With a collision-limit estimate on ωB97M(2)//PBE0-D3(BJ), we obtain for the gas-phase reaction Te(OiPr)2 → Te(OiPr) + OiPr (remark: not checked against measurements) an upper bound on log10(k∞/s⁻¹) at 200 °C of -7.5, an upper bound on log10(k∞/s⁻¹) at 300 °C of -2.6 and an upper bound on log10(k∞/s⁻¹) at 400 °C of 0.8.

Calculations on the gas-phase reaction Sr(mmp)2 → Sr(mmp) + mmp (mmp: 1-methoxy-2-methyl-2-propoxo) with a collision-limit estimate on CCSD(T)//PBE0-D3(BJ) (remark: not checked against measurements) yield an upper bound on log10(k∞/s⁻¹) at 200 °C of -29.2, an upper bound on log10(k∞/s⁻¹) at 300 °C of -20.5 and an upper bound on log10(k∞/s⁻¹) at 400 °C of -14.4.

Calculations on the gas-phase reaction [YH3]2 → 2 YH3 with a collision-limit estimate on r²SCAN-D4//PBE0-D3(BJ) (remark: not checked against measurements) yield an upper bound on log10(k∞/s⁻¹) at 200 °C of -13.5, an upper bound on log10(k∞/s⁻¹) at 300 °C of -7.8 and an upper bound on log10(k∞/s⁻¹) at 400 °C of -3.8.

With a collision-limit estimate on PBE0-D3(BJ), we obtain for the gas-phase reaction Al(CH2SiMe3)Cl2 → AlCl2 + CH2SiMe3 (remark: not checked against measurements) an upper bound on log10(k∞/s⁻¹) at 200 °C of -18.2, an upper bound on log10(k∞/s⁻¹) at 300 °C of -11.5 and an upper bound on log10(k∞/s⁻¹) at 400 °C of -6.8.

Calculations on the gas-phase reaction Co(CO)2(NO)(CNMe) → Co(CO)2(NO) + CNMe (CNMe: methyl isocyanide) with a collision-limit estimate on PBE0-D3(BJ) (remark: not checked against measurements; the functionals disagree widely) yield an upper bound on log10(k∞/s⁻¹) at 200 °C of 0.6, an upper bound on log10(k∞/s⁻¹) at 300 °C of 3.7 and an upper bound on log10(k∞/s⁻¹) at 400 °C of 5.8.

With a collision-limit estimate on ωB97M-V//PBE0-D3(BJ), we obtain for the gas-phase reaction Te(NMe2) → Te + NMe2 (remark: not checked against measurements; spin-orbit coupling is treated only roughly) an upper bound on log10(k∞/s⁻¹) at 200 °C of -3.4, an upper bound on log10(k∞/s⁻¹) at 300 °C of 0.1 and an upper bound on log10(k∞/s⁻¹) at 400 °C of 2.5.

With a collision-limit estimate on PBE0-D3(BJ), we obtain for the gas-phase reaction Ga(CF3)3 → Ga(CF3)2 + CF3 (remark: not checked against measurements) an upper bound on log10(k∞/s⁻¹) at 200 °C of -9.9, an upper bound on log10(k∞/s⁻¹) at 300 °C of -4.7 and an upper bound on log10(k∞/s⁻¹) at 400 °C of -1.0.

Calculations on the gas-phase reaction GeH3(NH2) → GeH3 + NH2 with a collision-limit estimate on PBE0-D3(BJ) (remark: not checked against measurements) yield an upper bound on log10(k∞/s⁻¹) at 200 °C of -19.6, an upper bound on log10(k∞/s⁻¹) at 300 °C of -13.1 and an upper bound on log10(k∞/s⁻¹) at 400 °C of -8.6.

Calculations on the gas-phase reaction SnH2Et2 → SnH2Et + Et with a collision-limit estimate on ωB97M(2)//PBE0-D3(BJ) (remark: not checked against measurements) yield an upper bound on log10(k∞/s⁻¹) at 200 °C of -10.4, an upper bound on log10(k∞/s⁻¹) at 300 °C of -5.1 and an upper bound on log10(k∞/s⁻¹) at 400 °C of -1.4.

Calculations on the gas-phase reaction BCl2(NEt2) → BCl2 + NEt2 with a collision-limit estimate on ωB97M(2)//PBE0-D3(BJ) (remark: not checked against measurements) yield an upper bound on log10(k∞/s⁻¹) at 200 °C of -38.3, an upper bound on log10(k∞/s⁻¹) at 300 °C of -28.1 and an upper bound on log10(k∞/s⁻¹) at 400 °C of -21.0.

With a collision-limit estimate on CCSD(T)//PBE0-D3(BJ), we obtain for the gas-phase reaction NbF5(OMe2) → NbF5 + Me2O (remark: not checked against measurements) an upper bound on log10(k∞/s⁻¹) at 200 °C of 6.2, an upper bound on log10(k∞/s⁻¹) at 300 °C of 8.2 and an upper bound on log10(k∞/s⁻¹) at 400 °C of 9.5.

Calculations on the gas-phase reaction YCp2(NH2) → YCp2 + NH2 with a collision-limit estimate on ωB97M-V//PBE0-D3(BJ) (remark: not checked against measurements) yield an upper bound on log10(k∞/s⁻¹) at 200 °C of -28.6, an upper bound on log10(k∞/s⁻¹) at 300 °C of -20.4 and an upper bound on log10(k∞/s⁻¹) at 400 °C of -14.6.

With a collision-limit estimate on PBE0-D3(BJ), we obtain for the gas-phase reaction ZrEt → Zr + Et (remark: not checked against measurements; a ground state's spin is unsure; spin-orbit coupling is treated only roughly) an upper bound on log10(k∞/s⁻¹) at 200 °C of -9.5, an upper bound on log10(k∞/s⁻¹) at 300 °C of -5.0 and an upper bound on log10(k∞/s⁻¹) at 400 °C of -1.8.

With a collision-limit estimate on ωB97M-V//PBE0-D3(BJ), we obtain for the gas-phase reaction [ScF3]2 → 2 ScF3 (remark: not checked against measurements) an upper bound on log10(k∞/s⁻¹) at 200 °C of -7.9, an upper bound on log10(k∞/s⁻¹) at 300 °C of -3.4 and an upper bound on log10(k∞/s⁻¹) at 400 °C of -0.2.

Calculations on the gas-phase reaction Zr(SH)4 → Zr(SH)3 + SH with a collision-limit estimate on r²SCAN-D4//PBE0-D3(BJ) (remark: not checked against measurements) yield an upper bound on log10(k∞/s⁻¹) at 200 °C of -22.3, an upper bound on log10(k∞/s⁻¹) at 300 °C of -15.2 and an upper bound on log10(k∞/s⁻¹) at 400 °C of -10.2.

With a collision-limit estimate on r²SCAN-D4//PBE0-D3(BJ), we obtain for the gas-phase reaction [Sr(NH2)2]2 → 2 Sr(NH2)2 (remark: not checked against measurements) an upper bound on log10(k∞/s⁻¹) at 200 °C of -11.9, an upper bound on log10(k∞/s⁻¹) at 300 °C of -6.6 and an upper bound on log10(k∞/s⁻¹) at 400 °C of -2.8.